monoclinic NbTa3C2Se4 in Cm was studied in rVV10, where its average volume per atom equals 18 A^3/atom.
Within PET-MAD-S 1.6 (machine-learned potential), hexagonal Hf2MgC in P63/mmc is found to have a single-crystal elastic constant C44 of 37.49 GPa and a Poisson's ratio νH in the Hill approximation of 0.224.
Within DFT (r2SCAN), monoclinic Ga5Sc4Si3 in Cm is found to have a density of 4.791 g/cm3, a mean distance to the closest neighbouring atom of 2.693 Å, a lattice parameter a of 7.968 Å, a lattice parameter b of 7.671 Å, a unit-cell parameter c of 7.226 Å and a cell angle beta (conventional cell) of 105.9 deg.
rhombohedral SnNa2TeO6 in R3 (-2% uniaxial strain along [0001]) was studied in MACE-MPA-0 (machine-learned potential), where its E_strain equals 1.441 meV atom⁻¹ and its stress along the uniaxial loading direction (positive for tension) equals -1.720 GPa.
Within GLLB-SC, orthorhombic HgCd2MgSe4 in Pmm2 is found to have a theoretical energy band gap of 1.4 eV.
monoclinic CoCu2SiSe2Te2 in C2 was studied in DFT (r2SCAN) (remark: not the ground state), where its mean Co-site bond distance (CN = 4) equals 2.516 Å.
YHfSb in I4/mmm was studied in SevenNet-0 (machine-learned potential), where its average volume per atom equals 25 A^3/atom.
Within DFT (PBEsol), rhombohedral SnCdMg2S4 in R3m (on the lattice of Mg2CdZnS4) is found to have a lowest optical phonon frequency at Γ (imaginary shown as negative) of 81.52 1/cm.
Within r2SCAN+SOC, trigonal InAgS2 in P3m1 (remark: doubtful: it includes the strain energy of another functional's geometry) is found to have a ΔEf of -0.5 eV atom⁻¹.
Within hybrid DFT (HSE06), tetragonal GaBiO2S in P4mm is found to have a theoretical direct band gap of 3.418 eV and a hole effective mass (harmonic mean over directions) of 0.686 m_0.
tetragonal Ru2TbB2 in I4/mmm (-1% uniaxial strain along [110]) was studied in HSEsol, where its electronic DOS in a window of about ±0.2 eV centered on the Fermi energy equals 0.259 states/eV per atom, its spin polarisation in the vicinity of the Fermi level equals 9.16 % and its max. atomic spin moment ms equals 6.052 Bohr magnetons.
Within TPSSh, KAlS2 in C2/c is found to have a theoretical energy band gap of 4.5 eV.
monoclinic Ga2S3 in Cc (+2.4% biaxial strain in the (001) plane, other dimensions held) was studied in DFT (r2SCAN) (remark: doubtful: two programs disagree under PBEsol), where its mean distance to the closest neighbouring atom equals 2.255 Å and its shortest bond length from Ga to its first coordination sphere equals 2.211 Å.
Within WC, trigonal CoFe2 in P-3m1 (+3% biaxial strain in the (0001) plane) is found to have an electronic DOS in a window of about ±0.2 eV centered on the Fermi energy of 0.454 states/eV per atom, a spin polarisation in the vicinity of the Fermi level of -23.79 % and a max. atomic spin moment ms of 2.750 Bohr magnetons.
SrNiCuSi in P63mc was studied in DFT (PBEsol) (remark: without LO-TO splitting), where its highest Γ-point phonon frequency equals 357 1/cm.
Within DFT (PBEsol), Al7GaC2O8 in Cm is found to have a bulk modulus of 126 GPa.
IrSnTe in P21/c was studied in DFT (r2SCAN), where its lowest optical phonon frequency at Γ (imaginary shown as negative) equals 70.65 1/cm.
Within DFT (PBEsol), tetragonal SnGa4Sb2Se in I-42m is found to have a single-crystal elastic constant C44 of 35.00 GPa, a Poisson's ratio νH in the Hill approximation of 0.262, a polycrystalline P-wave velocity of 3.992 km/s, a S-wave velocity of the polycrystalline material of 2.267 km/s and a ΘD (elastic) of 248.3 K.
trigonal SnZrHfSe6 in P312 (-1% biaxial strain in the (0001) plane) was studied in r2SCAN+D3(BJ), where its E_strain equals 2.153 meV atom⁻¹ and its average in-plane stress (σxx + σyy)/2 (tensile > 0) equals -1.352 GPa.
Within r2SCAN+D4, trigonal Ca2SrBaO2Te2 in P3m1 (remark: without LO-TO splitting) is found to have a highest Γ-point phonon frequency of 555 1/cm.
monoclinic TeSe2 in C2 was studied in HSE06+D3, where its lattice parameter a equals 8.010 Å, its lattice parameter b equals 4.374 Å, its unit-cell parameter c equals 5.208 Å, its density equals 5.198 g/cm3, its mean distance to the closest neighbouring atom equals 2.441 Å and its cell angle beta (conventional cell) equals 91.42 deg.
SrZn2F6 in P-31m was studied in DFT (PBEsol), where its bulk modulus equals 73 GPa.
orthorhombic Ag3Sb in Pmmn was studied in LDA (VWN), where its electronic DOS in a window of about ±0.2 eV centered on the Fermi energy equals 0.243 states/eV per atom.
Within AM05+U, Mg2CdHgZnS5 in Cm (remark: doubtful) is found to have a hole effective mass (harmonic mean over directions) of 0.505 m_0.